cubic-phase TaN (100) surface, bare before adsorption, with 20.8 × 10¹⁴ O atoms/cm² adsorbed, surface area of 0.77 nm² per cell
functional: RPBE//r2SCAN+rVV10
remark: a rebuilt layer, which a real surface needn't reach; r2SCAN+rVV10's magnetism here may be an artefact; the slab may be too thin; the starting surface has a lower form
electron work function: 4.15 eV
change in work function from the unmodified surface: 1.20 eV

an adlayer of CH3 on Co/Si-terminated CoSi2(110), 1.21 nm² cell
functional: rev-vdW-DF2
remark: a forced packing, past saturation
work function for an areal density of 13.2 adsorbates per nm²: 3.93 eV
Bader net charge per adsorbed species (mean) at 13.2/nm²: -0.56 e

pseudomorphic Fe on Au(100), 1 monolayer
functional: r2SCAN+rVV10
surface work function: 4.27 eV
closest film–substrate contact to Au, first film layer: 2.68 Å
QTAIM (Bader) charge per atom of the first layer: 0.44 e
absolute Hirshfeld spin moment per atom of the top layer: 3.24 μ_B
top-layer d-band center, εd − EF: -1.49 eV

IrAl (space group Pm-3m), free-standing 1.06 nm thick (110) film, 5 atomic layers
functional: PBEsol on rescaled r2SCAN geometries
remark: this method missed its lab check on elements' work functions
Φ: 5.12 eV

pseudomorphic Nb on Ru(0001), 2 monolayers
functional: r2SCAN+rVV10
surface work function: 5.29 eV
closest film–substrate contact to Ru, first film layer: 2.85 Å
QTAIM (Bader) charge per atom of the first layer: 0.34 e
absolute Hirshfeld spin moment per atom of the top layer: 0.00 μ_B
top-layer d-band center, εd − EF: 0.90 eV

O-covered TiN(100) at a coverage of 16.8 O atoms/nm², starting from the clean surface, surface area of 0.71 nm² per cell
functional: r2SCAN+rVV10
remark: a rebuilt layer, which a real surface needn't reach; the slab may be too thin
electron work function: 4.55 eV
change in work function from the unmodified surface: 1.75 eV

an adlayer of SiF on Si-terminated TaSi2(10-12), 1.53 nm² cell
functional: rev-vdW-DF2
work function for an areal density of 7.9 adsorbates per nm²: 6.08 eV
Bader net charge per adsorbed species (mean) at 7.9/nm²: -0.14 e
work function for an areal density of 9.8 adsorbates per nm²: 6.19 eV
Bader net charge per adsorbed species (mean) at 9.8/nm²: -0.11 e

an adlayer of atomic H on Si-terminated PtSi(011) (axes b < a < c), 1.58 nm² cell
functional: rev-vdW-DF2
remark: the surface itself rearranges
work function for an areal density of 15.2 adsorbates per nm²: 4.68 eV
Bader net charge per adsorbed species (mean) at 15.2/nm²: -0.28 e
work function for an areal density of 17.7 adsorbates per nm²: 4.54 eV
Bader net charge per adsorbed species (mean) at 17.7/nm²: -0.27 e
work function for an areal density of 20.3 adsorbates per nm²: 4.59 eV
Bader net charge per adsorbed species (mean) at 20.3/nm²: -0.28 e

NH2 adlayer on Si-terminated MnP-type RhSi(011) (b < a < c), in-plane cell area 1.58 nm²
functional: rev-vdW-DF2
remark: the surface itself rearranges
work function for an areal density of 13.3 adsorbates per nm²: 2.90 eV
Bader net charge per adsorbed species (mean) at 13.3/nm²: -0.65 e

niobium monophosphide (space group I4_1md, No. 109), unsupported nanowire of diameter 0.99 nm with its axis along [100], made, 16 atoms per unit cell, composition Nb8P8
functional: RPBE on rescaled r2SCAN geometries
remark: this method missed its lab check on elements' work functions
Φ: 4.20 eV

adlayer of MoCp on Mo(111), in-plane cell area 1.55 nm²
functional: rev-vdW-DF2
work function for an areal density of 0.6 adsorbates per nm²: 4.02 eV
Bader net charge per adsorbed species (mean) at 0.6/nm²: -0.09 e
work function for an areal density of 1.3 adsorbates per nm²: 3.86 eV
Bader net charge per adsorbed species (mean) at 1.3/nm²: -0.13 e
work function for an areal density of 1.9 adsorbates per nm²: 3.69 eV
Bader net charge per adsorbed species (mean) at 1.9/nm²: -0.37 e

Al/Ru-terminated RuAl(110) with an adlayer of H atoms, in-plane cell area 1.01 nm²
functional: rev-vdW-DF2
work function for an areal density of 23.7 adsorbates per nm²: 4.80 eV
Bader net charge per adsorbed species (mean) at 23.7/nm²: -0.19 e

fully strained (unrelaxed in-plane) epitaxial Ni layer on Au(100), 3 ML
functional: r2SCAN+rVV10
surface work function: 4.02 eV
closest film–substrate contact to Au, first film layer: 2.64 Å
QTAIM (Bader) charge per atom of the first layer: 0.16 e
absolute Hirshfeld spin moment per atom of the top layer: 0.96 μ_B
top-layer d-band center, εd − EF: -1.69 eV

rhodium aluminide (space group Pm-3m, No. 221), unsupported nanowire of diameter 1.55 nm with its axis along [111], made, 74 atoms per unit cell, composition Al37Rh37
functional: r2SCAN
remark: this method missed its lab check on elements' work functions
Φ: 4.64 eV

C2H4/Rh(111), in-plane cell area 1.01 nm²
functional: rev-vdW-DF2
work function for an areal density of 1.0 adsorbates per nm²: 4.94 eV
Bader net charge per adsorbed species (mean) at 1.0/nm²: -0.03 e
work function for an areal density of 2.0 adsorbates per nm²: 4.58 eV
Bader net charge per adsorbed species (mean) at 2.0/nm²: -0.06 e
work function for an areal density of 3.0 adsorbates per nm²: 4.30 eV
Bader net charge per adsorbed species (mean) at 3.0/nm²: -0.09 e

adlayer of 1,5-cyclooctadiene on the Pt(111) surface, 1.29 nm² cell, cod: 1,5-cyclooctadiene
functional: rev-vdW-DF2
remark: a forced packing, past saturation
work function for an areal density of 3.9 adsorbates per nm²: 4.20 eV
Bader net charge per adsorbed species (mean) at 3.9/nm²: -0.01 e
work function for an areal density of 4.7 adsorbates per nm²: 4.08 eV
Bader net charge per adsorbed species (mean) at 4.7/nm²: -0.03 e